DFT results

formula & space group & method & remark & result \\
\hline
IrPtGeSi & P4mm & PET-OMat-S (machine-learned potential) & - & frequency of the lowest Γ-point optical mode (negative values denote imaginary frequencies) 78.11 1/cm \\
CsNa3Se6 & Cm & PBEsol & doubtful & electron effective mass m* 0.49 mₑ \\